First-principles data

gas-phase reaction GeH3I → GeH2 + HI | PBE0-D3(BJ) (remark: not checked against measurements) | heat of reaction at 298 K (ΔH, negative if exothermic): 234.3 kJ/mol | reaction entropy change at 298 K, 1 bar: 143 J/(mol K)
wurtzite AlN with Ca on 8.33% of the cation sites and Si on 8.33% of the cation sites, (0001) film at +3% biaxial strain, one quasi-random Al40Ca4Si4N48 cell, lowest unconstrained path found for polarization reversal in 48 formula units | r²SCAN+rVV10 | average volume per cation in the transition-state structure: 22.46 Å^3 | transition-state c/a ratio: 1.532 | theoretical VBM–CBM gap (at the transition state): 3.21 eV
Mg on In's site with added H near the interface of amorphous HfO2 on amorphous In2O3, 3.0 Å into the amorphous In2O3 from interface 1 | HSE06 (remark: one site in one model; shallow levels aren't counted; its depth differs with its charge) | stable charge state q at E_F = E_V (amorphous In2O3): 2 e | charge state of lowest formation energy at the conduction band minimum of amorphous In2O3: 0.00 e
isolated neutral Al–Tc diatomic system, energies in the center-of-mass system, collision at zero impact parameter, lowest state found | scalar-relativistic MP2 (remark: not checked against measurements) | minimum interatomic separation R_min in a collision at 1 eV: 1.783 Å | minimum interatomic separation R_min in a collision at 3 eV: 1.675 Å | minimum interatomic separation R_min in a collision at 30 eV: 1.262 Å | minimum interatomic separation R_min in a collision at 100 eV: 0.995 Å | minimum interatomic separation R_min in a collision at 300 eV: 0.747 Å | minimum interatomic separation R_min in a collision at 1000 eV: 0.512 Å